Calculated properties

1. BeAg2SnS4(100) surface (I-42m), 5.2-Å-thick slab: DFT-HSE06 surface energy per unit area 0.62 J/m²
2. ordered PbS0.5Te0.5(001) surface (C2/m), 14.3-Å-thick slab: r2SCAN+rVV10 (remark: doubtful: it includes the strain energy of another functional's geometry) surface energy per unit area 0.45 J/m²
3. Y6MoSb2 (P-62m), (10-10) surface, 14.0 Å film: DFT (LDA) (remark: doubtful: it includes the strain energy of another functional's geometry) surface energy per unit area 1.00 J/m²
4. Ag2PdO2(110) surface (C2/m), 5.6-Å-thick slab: DFT (LDA) (remark: doubtful: it includes the strain energy of another functional's geometry) surface energy per unit area 1.59 J/m²